First-principles data

r²SCAN gives As at the Se position (As_Se) in PtSe (space group P42/mmc, No. 131) (site fraction 1/16) an energy of substitution of 0.77 eV.
rev-vdW-DF2 gives Pb at the In position (Pb_In) in InBi (indium monobismuthide) (space group P4/nmm, No. 129) (site fraction 1/16) (remark: doubtful: it includes the strain energy of another functional's geometry) an energy of substitution of 0.06 eV.
MACE-MPA-0 (machine-learned potential) gives S at the P position (S_P) (next to 3 Al and 1 P) in GaAlP2 (space group R3m, No. 160) (site fraction 1/14) an energy of substitution of -0.27 eV.
r²SCAN+rVV10 predicts that Sn substituting for Al (site 2 of 4) in InAl2Sb3 (space group P1) (1 in 8) (remark: doubtful: it includes the strain energy of another functional's geometry) has an energy of substitution of 1.11 eV.
GGA-PBE gives Mn at the Ag position (Mn_Ag) in AgCuBr2 (space group R3m, No. 160) (site fraction 1/7) an energy of substitution of 0.67 eV.
GGA-PBEsol gives Sn at the Tl position (Sn_Tl) in BaMg2Tl (space group Fm-3m, No. 225) (site fraction 1/8) an energy of substitution of -0.33 eV.
PET-OMat-S (machine-learned potential) predicts that Se substituting for P (next to 2 Ga and 2 In) in In3GaP4 (space group Amm2) (under +2.25% of biaxial strain in the (001) plane, 1 in 16) has an energy of substitution of -0.38 eV.
LDA gives Pb at the Al position (Pb_Al) (12-fold site) in Pt3Zn3Al2 (space group Pm, No. 6) (site fraction 1/8) (remark: doubtful: it includes the strain energy of another functional's geometry) an energy of substitution of 2.93 eV.
GGA-PBEsol gives W substituting for Cr in Rb3Cr2Cl9 (space group P63/mmc) (1 in 4) (remark: doubtful) an energy of substitution of 1.84 eV.
SevenNet-0 (machine-learned potential) predicts that Li at the Zn position (Li_Zn) in zinc aluminate spinel (space group Fd-3m, No. 227) (site fraction 1/4) has an energy of substitution of 0.42 eV.
rev-vdW-DF2 gives Ti substituting for Mo in Cr2WMoN4 (space group P3m1) (1 in 4) (remark: doubtful: it includes the strain energy of another functional's geometry) an energy of substitution of -2.55 eV.
r²SCAN gives P at the Sb position (P_Sb) (site 3 of 6) in Ga7AsSb6 (space group Cm, No. 8) (site fraction 1/18) an energy of substitution of -0.31 eV.
r²SCAN predicts that Fe at the Ni position (Fe_Ni) in PtNiSi2 (space group Pmn21, No. 31) (site fraction 1/8) (remark: doubtful: it includes the strain energy of another functional's geometry) has an energy of substitution of 0.37 eV.
GGA-PBE predicts that Bi at the Sb position (Bi_Sb) in CaMn2Sb2 (space group P-3m1, No. 164) (site fraction 1/12) has an energy of substitution of 0.56 eV.
PET-OMat-S (machine-learned potential) gives Sb substituting for Pt in Cs2PtH6 (space group Fm-3m) (1 in 4) an energy of substitution of 4.61 eV.
LDA gives N at the O position (N_O) (site 1 of 6) in GaAl3O6 (space group Cm, No. 8) (site fraction 1/18) (remark: doubtful: it includes the strain energy of another functional's geometry) an energy of substitution of 5.03 eV.
PET-OMat-S+D3(BJ) (machine-learned potential) predicts that a S substitutional (S_Se) in Se (elemental selenium) (space group P3121, No. 152) (site fraction 1/27) has an energy of substitution of 0.00 eV.
r²SCAN gives Ga substituting for Ge (next to 6 Ag and 3 Sc) in ScAgGe (space group P31m) (1 in 18) an energy of substitution of 0.07 eV.
MACE-MPA-0 (machine-learned potential) gives Sn substituting for Sb (site 2 of 3) in GeBiSb3Se7 (space group P3m1) (1 in 12) (remark: doubtful: it includes the strain energy of another functional's geometry) an energy of substitution of -0.22 eV.
GGA-PBE gives S at the Sb position (S_Sb) (next to 4 Al) in GaAl4Sb5 (space group Cm, No. 8) (site fraction 1/15) (remark: doubtful: it includes the strain energy of another functional's geometry) an energy of substitution of -0.06 eV.
revPBE gives Ga at the Pd position (Ga_Pd) in Li2CdPd (space group Fm-3m, No. 225) (site fraction 1/8) (remark: doubtful: it includes the strain energy of another functional's geometry) an energy of substitution of 0.54 eV.
GGA-PBE gives Si at the Ge position (Si_Ge) (next to 3 Co and 6 Mo) in MoCoGe (space group P31m, No. 157) (site fraction 1/9) an energy of substitution of -0.91 eV.
optB88-vdW gives Mg substituting for Al (site 1 of 2) in Ga2AlAs3 (space group P1) (1 in 4) (remark: doubtful: it includes the strain energy of another functional's geometry) an energy of substitution of 0.76 eV.
PET-OMat-S (machine-learned potential) predicts that S substituting for Se in LaCuOSe (space group P4/nmm) (1 in 8) has an energy of substitution of -0.15 eV.